Computed values

M-YTaO4 (C2/c), Ge substituting for Ta, 1 in 4; HSE (remark: doubtful: it includes the strain energy of another functional's geometry); substitution energy: 7.33 eV
rhombohedral Sb$_{2}$Se$_{2}$Te (R$\bar{3}$m, No. 166), lutetium substituting for antimony, 1/14 substitution; optB88-vdW; substitution energy: -3.57 eV
In2SeS (P3m1), As substituting for Se (site 2 of 3), 1 in 9; rVV10 (remark: doubtful); substitution energy: 1.61 eV
NbVO5 (Pnma), In substituting for V, 1 in 4; GGA-PBEsol; substitution energy: 8.20 eV
monoclinic Fe3Co2Ni7 (Pm), Zn_Ni defect (site 3 of 4), 1-in-14 replacement; GGA-PBEsol; substitution energy: 0.05 eV
Cd2ZnWO6 (P21/c), Hg substituting for Zn, 1 in 4; SG4 (remark: doubtful: it includes the strain energy of another functional's geometry); substitution energy: 3.02 eV
rhombohedral RbZn4P3 (R-3m), Te_P defect (4-fold site), 1-in-12 replacement; PET-OMat-S (machine-learned potential); substitution energy: 0.14 eV
Ni2ZrGe2 (I4/mmm), Si substituting for Ge, 1 in 10; GGA-PBEsol; substitution energy: -0.67 eV
IrNi3Ge2 (Pmc21), Al substituting for Ge (next to 4 Ir and 5 Ni), 1 in 8; PET-OMat-S (machine-learned potential); substitution energy: -0.89 eV
monoclinic In5N3P2 (Cm), Pb_In defect (site 3 of 5), 1-in-15 replacement; HSE; substitution energy: 1.44 eV
Cd3HgSe2Te2 (Amm2), Sb substituting for Te, 1 in 8; optB86b-vdW (remark: doubtful: it includes the strain energy of another functional's geometry); substitution energy: 1.34 eV
cubic Ba4ScBi3O12 (Im-3m), In_Bi defect, 1-in-6 replacement; r²SCAN; substitution energy: -2.07 eV